Calculated properties

PBEsol ΔSCF on r²SCAN+rVV10 geometries run on hydroxylated monoclinic HfO2(001), with 7.6 bridging OH per nm², C atom (in C11H24N3Zr; bonded to 3 H, N and Zr) of reacted ZrCp(NMe2)3 (turned into C11H24N3Zr (with H from the slab, on Hf and O)), coverage 0.95 per nm² (remark: its lab check passed, but had no case like this; other products may be lower) finished: C 1s binding energy (referenced to the vacuum level of the adsorbate-free surface, calibrated to one measured line) = 290.12 eV
PBEsol ΔSCF on r²SCAN+rVV10 geometries run on α-cristobalite SiO2(101) with 4.9 single silanols per nm², C atom (in CH5GaN; bonded to 3 H and Ga) of the adsorbed product of the step O-GaMe2* + NH3 → O-GaMe(NH2)* + CH4 (earlier: GaMe3 binds at O-H and loses Me as CH4), coverage 0.61 per nm² (remark: its lab check passed, but had no case like this; the product may have lower forms) finished: C 1s binding energy (referenced to the vacuum level of the adsorbate-free surface, calibrated to one measured line) = 290.06 eV